Computed values

Zn4AgAuCu in P2/m, monoclinic / PBEsol (remark: doubtful: the cells may differ in a second way, such as a distortion that only some of them made, so their differences needn't come from the stated change) / ΔH_mix relative to Au2AgZn4 (R-3m) and Cu2AgZn4 (R-3m): 14.36 meV atom⁻¹